First-principles data

formula & space group & system & method & result \\
\hline
BaSrSeSO8 & P3m1 & +0.5% biaxial strain in the (10-10) plane & PET-OMAD-S (machine-learned potential) & energy relative to the unstrained structure -0.459 meV per atom; mean in-plane stress σ$_∥$ (positive = tensile) 0.411 GPa \\
As$_4$Se$_5$ & P2$_1$/m, monoclinic & at p = 6 GPa & r2SCAN+D3(BJ) & longest center-to-vertex distance in the As coordination polyhedron 2.467 Å; ΔV/V$_0$ -17.75 % \\